GeSiSn2 [R3m, no. 160], (0001) plane strained biaxially by +1.5%; HSE06; calculated E_g: 0.17 eV
Hf2N2S [I4/mmm, no. 139]; LC-ωPBE; calculated E_g: 7.72 eV
β-MoB [Cmcm], +1.6% biaxial strain in the (001) plane, other dimensions held; HLE17; calculated E_g: 0.00 eV; vs measured: unstrained MoB (β, Cmcm): band gap 0 eV (metallic, no gap)
CuGa2Rh4Y [P4/mmm, no. 123]; HSE06; calculated E_g: 0.00 eV
MgO2Zn [R3m, no. 160], under 4 GPa pressure; HSE06; calculated E_g: 3.35 eV; vs measured: Mg0.5Zn0.5O (alloy): band gap 4.5 eV (film, metastable solid solution)
In2Mg3Se6 [R3, no. 146]; GW (G₀W₀@HSE06); calculated E_g: 2.65 eV
Ge2S10Sn3 [P-3m1, no. 164], -2.4% biaxial strain parallel to (0001), zero out-of-plane strain; DSH; calculated E_g: 1.71 eV
1T-Se2Ta, uniaxial strain ∥ [11-20]: -1.6%; LDA (VWN); calculated E_g: 0.00 eV; vs measured: unstrained Se2Ta (2H, P63/mmc): band gap 0 eV (a metal, no gap)
NTi2Zr [Cmmm, no. 65]; HSE06; calculated E_g: 0.00 eV
Pt3Zn [I4/mmm, no. 139], lattice fixed to that of Ir3Zn; HISS+SOC; calculated E_g: 0.00 eV
BNi2 [I4/mcm, no. 140], uniaxial strain ∥ [001]: -2.4%; HISS; calculated E_g: 0.00 eV; vs measured: unstrained BNi2 (I4/mcm): band gap 0 eV (metallic, no gap)
AuBiOTe [P4/nmm, no. 129]; HSE06; calculated E_g: 0.48 eV